Simulation summary

amorphous In-Ga-Zn oxide (In:Ga:Zn = 2:1:3), In atom (bonded to 6 O; 2.82 Å from the defect) at interstitial H (charge -1; as a hydroxyl; nearest metals Zn at 2.4 Å, Ga at 2.4 Å, In at 2.6 Å, In at 2.8 Å and Zn at 3.0 Å) by HSE06 on r2SCAN geometries (remark: such values missed their lab check, which had only other elements; a learned potential made the glass; metals trap two of the electrons, and in HSE06 such forms are almost never as stable as charge +1) → QCC C_Q for In-115 164 MHz
amorphous oxide of In and Zn in the atomic ratio 2:1, In atom (bonded to 5 O; 3.17 Å from the defect) at interstitial H (charge -1; as a hydroxyl; nearest metals In at 2.6 Å, In at 2.8 Å, In at 2.8 Å, In at 2.8 Å and In at 3.2 Å) by HSE06 on r2SCAN geometries (remark: such values missed their lab check, which had only other elements; a learned potential made the glass; it may ionize in a larger cell; metals trap two of the electrons, and in HSE06 such forms are almost never as stable as charge +1; includes a lasting rearrangement of the glass) → QCC C_Q for In-115 179 MHz